Q: What does MVS give for a film, in (110) orientation, of Y2PtIn (about 10 Å thick (on the ordered crystal's own axes), with Ga for the outermost In)?
A: The electron work function is 3.24 eV.